According to r²SCAN+rVV10 with HSE06 band edges, aluminum phosphide (110)/sodium magnesium fluoride (010), coincidence cell 2 has a valence offset (film less substrate) of 5.19 eV and a conduction offset (film less substrate) of -2.15 eV.